We ran LC-ωPBE-D3(BJ)/SMD//B3LYP-D4 on the aqueous cleavage of the Si-Sb bond of SiF3-SbH2 (a cluster model of antimony-doped silicon) by HF2⁻ (3 further explicit waters, etchant at 1 mol/L, associative path) (remark: this method missed its lab check) and found that its ΔG‡(25 °C, largest rise from reactants or any earlier minimum) is 31.9 kJ/mol and its log₁₀(k_TST/s⁻¹) per bond (25 °C, [etchant] = 1 M) is 7.2.